LDA gives GaAlP2 in R3m a cell volume per atom of 20 Å³/atom.
LDA (VWN) predicts that the Ti-Nb-Al compound TiNbAl6 in Cmmm, No. 65 (-1.5% strain applied along the [100] axis) has a density of states within about 0.2 eV of the Fermi energy of 0.313 states/eV per atom.
GFN1-xTB (tight binding) predicts that a sheet of WMoS4 (-0.75% uniaxial strain in its plane, at right angles to a shortest lattice vector) has a strain energy of 0.508 meV/atom and an in-plane uniaxial stress (+ tensile, − compressive) of -0.731 N/m.
r2SCAN gives ordered In0.25Ga0.25Al0.5N in P3m1, No. 156 a theoretical min. direct gap of 1.681 eV.
PBE predicts that the Fe-Pt-Ni compound FePt2Ni4 in R-3m, No. 166 ((0001) biaxial strain, ε = -1.6%) has a unit-cell parameter a of 2.611 Å, a unit-cell parameter c of 44.44 Å, a ρ of 12.93 g/cm³, a mean nearest-neighbour (NN) spacing of 2.533 Å, a minimum first-shell distance around Pt of 2.611 Å and a longest Pt–X distance (X = first-shell neighbor) of 2.697 Å.
PBE predicts that Ga6NP5 in C222, No. 21 ((001) biaxial strain, ε = -1.2%) has a unit-cell parameter a of 5.292 Å, a b lattice parameter of 15.77 Å, a unit-cell parameter c of 5.406 Å, a ρ of 4.322 g/cm³, a mean nearest-neighbour (NN) spacing of 2.225 Å and a minimum first-shell distance around P of 2.328 Å.
PBE+rVV10L predicts that WO3 (tungsten oxide) in Pm-3m, No. 221 ((110) biaxial strain, ε = +0.8%) has a lowest optical-branch frequency at the BZ center (negative for an imaginary mode) of -307.4 cm^-1.
PBE0@PBE gives a two-dimensional crystal of ordered InTe0.5Se0.375S0.125 (remark: doubtful) an ionization energy of 6.0 eV.